DFT results

With r²SCAN shifted to the HSE06 gap, we obtain for monoclinic As2 Cu2 K1 Na3 in Pm an α at 589 nm (direct transitions only) of 23 per μm.
With DD-RSH-CAM, we obtain for an Ag interstitial (Agᵢ) in hexagonal Ag1 P1 Sr1 in P6₃/mmc a (+/0) level relative to the valence band maximum of 0.27 eV, a (+/0) level's depth below the conduction band minimum of 0.58 eV, a (0/-) level relative to the valence band maximum of 0.29 eV and a (0/-) level's depth below the conduction band minimum of 0.56 eV.
With r2SCAN, we obtain for rhombohedral Ni2 O6 Sb1 Tl1 in R3 a Curie point of 116 K, a mean-field transition temperature TMF of 177 K, a θCW of -186 K and an energy width of the spin-wave spectrum of 47 meV.
With r²SCAN+rVV10, we obtain for monoclinic Ba6 P2 Rh1 in C2/m a plasma energy of 0.38 eV, a square root of the mean-square Fermi velocity of 1.79 ×10⁵ m/s, a ρ0 × λ of 713 ×10⁻¹⁶ Ω m², a minimum plasma frequency of 0.26 eV, a plasma frequency along the direction where it is highest of 0.46 eV and a product of resistivity and electron mean free path along the most favourable axis of 522 ×10⁻¹⁶ Ω m².